Q: What does HSE06 give for Au1 In2 (No. 225)?
A: The density of states N(E) averaged over approximately E_F ± 0.4 eV is 0.278 states/eV per atom.

Task: estimate the rVV10 result for a neutral vacant S site in Hf1 S2 Se2 Ti1 (No. 12) (36-atom cell).
Answer: density of states N(E) averaged over approximately E_F ± 0.4 eV 0.463 states/eV per atom

Task: estimate the HSEsol result for Pt-site Au (9-fold site) in B1 La1 Pt3 (No. 99) (8.33% Au).
Answer: density of states N(E) averaged over approximately E_F ± 0.4 eV 0.251 states/eV per atom

Task: estimate the MS-PBEl result for Al1 Mg2 Pd4 Y1 (No. 166).
Answer: density of states N(E) averaged over approximately E_F ± 0.4 eV 0.392 states/eV per atom

Task: estimate the HSE06 result for In substituting for Sn in Sc3Ir2NiSn3 (P-62m) (11.1% In).
Answer: density of states N(E) averaged over approximately E_F ± 0.4 eV 0.267 states/eV per atom

Task: estimate the r²SCAN result for Sn-site Ge (site 4 of 5) in Au1 Cu6 Sn5 (No. 6) (1 in 10).
Answer: density of states N(E) averaged over approximately E_F ± 0.4 eV 0.310 states/eV per atom

Task: estimate the r2SCAN+rVV10 result for Ta-site Zr in C4 Ta1 Ti7 (No. 160) (1 in 4).
Answer: density of states N(E) averaged over approximately E_F ± 0.4 eV 0.514 states/eV per atom

Q: What does r2SCAN+D3(BJ) give for Ga-site Al in Ga1 Pt4 Zn3 (No. 12) (1 in 4)?
A: The density of states N(E) averaged over approximately E_F ± 0.4 eV is 0.203 states/eV per atom.

Task: estimate the PBEsol result for Ti-site Zr in L12 TiIr3 (1 in 8).
Answer: density of states N(E) averaged over approximately E_F ± 0.4 eV 0.726 states/eV per atom

Task: estimate the r2SCAN+SOC result for a neutral vacant Zn site (13-fold site) in Hf1 Pd1 Zn4 (No. 123) (24-atom cell).
Answer: density of states N(E) averaged over approximately E_F ± 0.4 eV 0.479 states/eV per atom

Task: estimate the SOGGA result for Ta-site Nb in Ta1 W7 (No. 123) (1 in 4).
Answer: density of states N(E) averaged over approximately E_F ± 0.4 eV 0.402 states/eV per atom

Task: estimate the PBEsol result for a neutral vacant Y site (site 1 of 2) in Se5 Y6 Zn1 (No. 12) (36-atom cell).
Answer: density of states N(E) averaged over approximately E_F ± 0.4 eV 0.409 states/eV per atom

Task: estimate the PBEsol result for a neutral vacant Nb site (14-fold site) in Ga1 Nb3 Ru4 (No. 166) (32-atom cell).
Answer: density of states N(E) averaged over approximately E_F ± 0.4 eV 0.564 states/eV per atom

Q: What does AM05 give for N3 Nb2 Zr1 (No. 155)?
A: The density of states N(E) averaged over approximately E_F ± 0.4 eV is 0.338 states/eV per atom.

Task: estimate the TM result for Ir-site Fe (site 2 of 2) in Ir3 Ru1 (No. 139) (1 in 24).
Answer: density of states N(E) averaged over approximately E_F ± 0.4 eV 0.908 states/eV per atom, spin polarization near the Fermi level -0.50 % and max. atomic spin moment m_s 2.665 μ_B

Q: What does v2-sregTM give for As substituting for Se (next to 1 Mo and 2 Ti) in a sheet of TiMoSe4 (4.17% As)?
A: The density of states N(E) averaged over approximately E_F ± 0.4 eV is 0.558 states/eV per atom.

Task: estimate the PBEsol result for Cr3 Mn3 Te8 (No. 166).
Answer: density of states N(E) averaged over approximately E_F ± 0.4 eV 0.712 states/eV per atom, spin polarization near the Fermi level -25.94 % and max. atomic spin moment m_s 4.085 μ_B

Task: estimate the optPBE-vdW result for Pt5PbSi (P4/mmm).
Answer: density of states N(E) averaged over approximately E_F ± 0.4 eV 0.257 states/eV per atom

Task: estimate the optB88-vdW result for a neutral W-on-Ta antisite (site 1 of 2) in Ta2NbWS8 (Pmm2) (24-atom cell).
Answer: density of states N(E) averaged over approximately E_F ± 0.4 eV 0.526 states/eV per atom

Q: What does r2SCAN+rVV10 give for Al-site Zn in Ag4 Al1 Mg3 (No. 166) (1 in 4)?
A: The density of states N(E) averaged over approximately E_F ± 0.4 eV is 0.256 states/eV per atom.

Task: estimate the PBEsol result for Al-site Zn (next to 8 Ni) in Al4 Cu1 Ni3 (No. 47) (1 in 16).
Answer: density of states N(E) averaged over approximately E_F ± 0.4 eV 0.346 states/eV per atom

Task: estimate the vdW-DF-C09 result for Co2 Ga1 Zr5 (No. 140).
Answer: density of states N(E) averaged over approximately E_F ± 0.4 eV 1.169 states/eV per atom

Task: estimate the r²SCAN result for Au1 Bi2 Y1 (No. 12).
Answer: density of states N(E) averaged over approximately E_F ± 0.4 eV 0.390 states/eV per atom

Task: estimate the HSE06 result for a neutral vacant Si site (site 3 of 4) in Mo2 Si3 Ti3 (No. 38) (32-atom cell).
Answer: density of states N(E) averaged over approximately E_F ± 0.4 eV 0.527 states/eV per atom